Crystal, Symmetry, Case, Method, Remark, Result
free-standing monolayer h-BN with a single B vacancy, -, in a periodic sheet of 71 atoms, HSE06-D3(BJ) on r2SCAN+rVV10 geometries, -, total magnetic moment μ_tot (spin contribution) 1 μB; size of the largest atomic moment that opposes the main one (in its PAW sphere) 0.57 μB; size of the largest atomic moment (in its PAW sphere) 0.62 μB; theoretical gap between the filled and empty levels at Γ 2.17 eV
zinc-blende AlP, "F-43m, No. 216", "Y on the Al site, neutral, 1e20 defects/cm³", PBEsol (partly with r2SCAN force constants) + T-matrix and Boltzmann transport, "the same calculation in r2SCAN missed its lab check; from a small supercell, whose images affect the defect strongly", ⟨τ_ph-def⁻¹⟩ at 1 THz (mass difference only) 0.26 ns⁻¹; ⟨τ_ph-def⁻¹⟩ at 1.5 THz (mass difference only) 2.0 ns⁻¹; ⟨τ_ph-def⁻¹⟩ at 2 THz (mass difference only) 12 ns⁻¹; ⟨τ_ph-def⁻¹⟩ at 3 THz (mass difference only) 120 ns⁻¹; ⟨τ_ph-def⁻¹⟩ at 4 THz (mass difference only) 47 ns⁻¹; ⟨τ_ph-def⁻¹⟩ at 6 THz (mass difference only) 33 ns⁻¹
polar orthorhombic (Pca21) ZrO2 with Ti on 6.25% of the cation sites, -, "(111) film at +1% biaxial strain, one quasi-random Zr30Ti2O64 cell, single domain, axis 1 the long one and 3 along the polarization as counted from fluorite", DFT-PBEsol, not checked against measurements, stiffness tensor element c11 272 GPa; stiffness tensor element c22 346 GPa; stiffness tensor element c33 347 GPa; stiffness tensor element c23 105 GPa; stiffness tensor element c13 69 GPa; stiffness tensor element c12 93 GPa
reaction PtBr(CO)2(g) + e⁻ → PtBr(CO)⁻(g) + CO⁺(g) + e⁻, -, -, PBE0-D3(BJ)//ωB97X-D3(BJ), not checked against measurements, thermochemical onset at 0 K 11.67 eV
α-quartz SiO2, -, "Zr on the Si site complexed with an O vacancy, charge 0, atom: Si with 3 O at 1.65 to 1.66 Å, 1.5 Å from the defect", r2SCAN ΔSCF, such values missed their lab check; the frozen core may make Si's shifts 10 to 20% too large, binding-energy shift of the Si 2p photoemission peak from its position in the defect-free material -1.65 eV; initial-state Si 2p binding-energy shift with respect to the pristine crystal -0.97 eV; final-state contribution to the Si 2p core-level shift relative to the perfect crystal -0.68 eV
CoSi, "P213, No. 198", "self-supporting film (orientation (100), thickness 0.66 nm), 12 atomic layers, both faces Co/Si-terminated and cut 0.87 Å above the next Co/Si layer, with 5.2 H atoms/nm² adsorbed in an ordered layer on the top face, 300 K, current along the more conductive in-plane <100> axis, by projection on atomic spheres", DFT (r2SCAN), "magnetic here, unlike the bulk, perhaps spuriously", "ballistic conductance fraction on the H adatoms 0.4 %; G_layer/G_total (ballistic, layer 1 from the top, Co) 8.6 %; G_layer/G_total (ballistic, layer 2 from the top, Si) 1.4 %; G_layer/G_total (ballistic, layer 3 from the top, Si) 1.8 %; G_layer/G_total (ballistic, layer 4 from the top, Co) 15.8 %; G_layer/G_total (ballistic, layer 5 from the top, Co) 11.5 %"
N on O's site in amorphous In-Ga-Zn oxide (In:Ga:Zn = 1:1:4), -, "at an O site originally bonded to Zn at 1.90 Å, Zn at 1.91 Å, In at 2.07 Å, Fermi level at the conduction band minimum, against ½N2 and ½O2", HSE06 (relaxed in HSE06), "a learned potential made the glass; not checked against measurements, and a related check on crystals missed; one site in one model; may include the glass's own relaxation; includes a lasting rearrangement of the glass", defect formation energy E^f[X^q] for q = +1 5.68 eV
"CCN adsorbate on Al3Ta(110), Al-terminated", -, -, RPBE//rev-vdW-DF2, the same calculation in rev-vdW-DF2 missed its lab check, "ΔE_f (vs. CH4(g), NH3(g), H2(g)) 4.37 eV"
peroxide state of self-trapped holes (charge +2) in amorphous In-Zn oxide with cation ratio In:Zn = 1:5, -, "charge +2, as a peroxide ion, with O bonded to Zn at 2.02 Å, Zn at 2.04 Å, Zn at 2.50 Å, and O bonded to Zn at 1.95 Å, In at 2.22 Å", DFT (r2SCAN), a learned potential made the glass; the holes would rather be in the valence band, O–O bond distance 1.493 angstrom; highest harmonic frequency from a partial Hessian of the defect atoms only 849 1/cm; average Bader charge of those O atoms -0.69 e
"a 3-atom Al cluster on bare Ge(100), with buckled dimers (p(2×2))", -, "lowest form found, unreacted with the surface", r2SCAN+rVV10, this method missed its lab check; may include a change of the surface itself, "binding energy per atom relative to isolated adatoms (positive = bound) 0.58 eV; energy required to detach a single atom from the cluster onto the bare surface as an isolated adatom 0.48 eV; energy per atom relative to the bulk metal 0.15 eV; E_bind per atom, free-atom reference (positive = stable) 3.59 eV"
"InGaZnO4 (amorphous, quench rate = 270 K/ps)", -, "O atom (bonded to 1 Ga and 3 Zn; 2.86 Å from the defect) at an O vacancy holding two H (charge 0; as two H on metals; the missing O was bonded to 3 Zn; nearest metals Zn at 1.6 Å, Zn at 2.1 Å, Zn at 2.3 Å, Zn at 3.1 Å and In at 3.7 Å)", HSE06 on r2SCAN geometries, such values missed their lab check; a learned potential made the glass, ¹⁷O C_Q -3.25 MHz
WO(OH)Cl2(ads) → WOCl2(ads) + OH(ads) on Si-terminated t-WSi2(112), -, -, harmonic transition-state theory on r2SCAN+rVV10//rev-vdW-DF2, the same calculation in rev-vdW-DF2 missed its lab check on barriers; the surface itself rearranges, "log10 of the forward rate constant in s⁻¹ at 200 °C 13.0; log10 of the forward rate constant in s⁻¹ at 300 °C 13.1; log10 of the forward rate constant in s⁻¹ at 400 °C 13.1; log10 of the reverse rate constant in s⁻¹ at 300 °C, per site at unit coverages 4.8"
isolated AlN(100) slab of 12 cation planes built from the B1 (Fm-3m) phase, -, bare, PBEsol on r2SCAN+rVV10 geometries, not checked against measurements, surface energy per unit area (mean of both faces) 1.51 J m⁻²; ΔE vs. bulk WZ (P63mc) 334.6 meV per cation; energy of the crystal that it was cut from relative to the bulk wurtzite (P63mc) phase 207.2 meV per cation; absolute electrostatic potential energy difference between the vacuum regions on either side of the slab 0.00 eV
amorphous Al2O3 with 7.2 OH/nm², -, "reaction [CH3O3S]* + MoO2Cl2 → Cl* + [CH3O3S]MoO2Cl at a full inhibitor layer of methanesulfonic acid (bound by MeSO3H + OH* → CH3SO3* + H2O; 3.6 per nm²), 1.11 nm² cell, gas at 10 Pa", transition-state theory on rev-vdW-DF2//r2SCAN+rVV10, "not checked against measurements; from a constrained structure, not a true saddle; one patch of a glass that a learned potential made; the slab has a lower form; the true top may be higher; with estimated vibrations", "Arrhenius parameter E_a for the rate constant from the adsorbed state at 400 °C 0.94 eV; log10 k_fwd (k_fwd in s⁻¹, adsorbed reactant) at 400 °C 6.2; log10 of the probability of reaction per gas-surface collision at 400 °C -7.0"
"AlMe3 adsorbed on Si(111), with one OH on each top Si atom", -, "coverage 0.87 per nm², intact", CCSD(T)-corrected RPA+rSE//r2SCAN+rVV10, "not checked against measurements; an idealized termination; counts from the monomer, though the vapour can be largely dimers", adsorption energy (negative if bound) -1.09 eV
gas-phase reaction Si(CH3)2(N(CH3)2)2 + cyclo[NHSiH2NHSiH2] → Si(CH3)2(N(CH3)2)(cyclo[NSiH2NHSiH2]) + HN(CH3)2, -, second reactant: a molecular model of a silazane ring of two Si; surface modeled: silicon nitride, ωB97X-D3(BJ), -, Si–N internuclear separation for the new bond in the first-listed product 1.72 angstrom; BO_Mayer(Si–N) of the new bond in product 1 1.06; partial charge on the reaction-site silicon of the first product (Hirshfeld) 0.45 e; new H–N bond length in the second product 1.01 angstrom; Mayer's bond order for the new hydrogen-nitrogen bond in the second-listed product 0.98
polar orthorhombic (Pca21) HfO2 with Ti on 6.25% of the cation sites, -, "(111) film at -3% biaxial strain, one quasi-random Hf30Ti2O64 cell, single domain, axis 1 the long one and 3 along the polarization as counted from fluorite", DFT (r2SCAN), not checked against measurements, piezoelectric stress constant e33 -1.80 C/m2; piezoelectric stress constant e31 -1.43 C/m2; piezoelectric stress constant e32 -1.74 C/m2; piezoelectric stress constant e15 -0.20 C/m2; piezoelectric stress constant e24 0.81 C/m2
LuCd3, "Cmcm, No. 63", "r2SCAN structure, axes c < a < b", r2SCAN + Boltzmann transport with a constant mean free path, "this method missed its lab check; the mean Hall coefficient's sign depends on the scattering that is assumed; the bands' parts of the mean Hall coefficient nearly cancel, so unequal scattering could change even its sign", "ordinary R_H at 295 K (H ∥ a, low-field limit, negative if electron-like) -0.843 ×10⁻¹⁰ m³/C; normal Hall coefficient at 295 K (low field along b, negative for n-type conduction) 0.310 ×10⁻¹⁰ m³/C; initial slope dρ_H/dB of the ordinary Hall resistivity at 295 K for B ∥ c (negative if electron-like) 1.78 ×10⁻¹⁰ m³/C; low-field ordinary Hall constant at 295 K, averaged over field directions (positive if hole-like) 0.415 ×10⁻¹⁰ m³/C"
gas-phase ligand exchange Cu(dmap)2 + AlH3 → CuH(dmap) + AlH2(dmap), -, dmap: 1-dimethylamino-2-propoxide, PBE0-D3(BJ)//ωB97X-D3(BJ), not checked against measurements; the saddle lies below the separated products, enthalpy of the doublet transition state relative to the separated reactants at 298 K -179.7 kJ mol⁻¹
Ru, P63/mmc, "Cl trapped at a vacancy, Cl next to 9 Ru", DFT (r2SCAN), -, "Cl LVM energy (lowest of 3 modes, fixed host) 25 meV; intermediate ħω of the three localized Cl modes in a rigid host lattice 25 meV; highest of the three localised-mode energies of chlorine (frozen host) 35 meV"
HfAu3, "Pmmn, No. 59", "r2SCAN structure, axes a < c < b", LAK, -, average Fermi velocity 6.64 ×10⁵ m/s
wurtzite ZnO, P63mc, "Ta on Zn's site, charge +3, no free-carrier scattering, 1e20 defects/cm³", r2SCAN + T-matrix and Boltzmann transport, this method missed its lab check on dopants that give free carriers; the defect's scattering is probably a little low, "avg. phonon-defect scattering rate (ΔIFC only, f = 1.5 THz) 100 ns⁻¹; avg. phonon-defect scattering rate (ΔIFC only, f = 2 THz) 48 ns⁻¹; avg. phonon-defect scattering rate (ΔIFC only, f = 3 THz) 110 ns⁻¹; avg. phonon-defect scattering rate (ΔIFC only, f = 4 THz) 100 ns⁻¹"
N on Se's site in free-standing monolayer WSe2 (2H) under 4% biaxial tension, -, -, r2SCAN+rVV10, -, preferred charge state when the Fermi level lies at the middle of the band gap 0.00 e
an isolated pair of neutral Mg atoms, -, "lowest electronic state found, classical scattering by the repulsive part of the potential, by centre-of-mass energy", scalar-relativistic r2SCAN, not checked against measurements, transport cross-section σ_tr at E = 100 eV 2.39 Å²; transport cross-section σ_tr at E = 300 eV 1.33 Å²; transport cross-section σ_tr at E = 1000 eV 0.533 Å²; transport cross-section σ_tr at E = 3000 eV 0.212 Å²